[r2SCAN on r2SCAN+rVV10 geometries] hydroxylated wurtzite ZnO(0001), with 5.6 bridging OH per nm², surface Zn atom (bonded to 3 O, and to O of the adsorbate; 1.4 Å below the adsorbate-free surface's top heavy atom) beside the adsorbed product of the step O-InEt2* + H2O → O-InEt(OH)* + C2H6 (earlier: InEt3 binds at O-H and loses Et as C2H6), coverage 0.92 per nm² (remark: the slab has an unscreened polarization field; the product may have lower forms): ground-state Bader charge of Zn = 1.28 e, q_Bader(Zn) with the core hole (hole charge included) = 1.88 e